Computed values

Task: estimate the LAK on r2SCAN geometries result for an O atom (bonded to 1 In, 1 Ga and 1 Zn; 3.97 Å from the defect) at an O vacancy (charge 0; the missing O was bonded to 3 In and 1 Ga; nearest metals In at 2.2 Å, Ga at 2.2 Å, In at 2.4 Å, In at 2.8 Å and In at 3.0 Å) in amorphous InGaZnO4 with a low mass density of 5.53 g cm⁻³ (remark: such values missed their lab check; a learned potential made the glass).
Answer: C_Q(¹⁷O) 4.23 MHz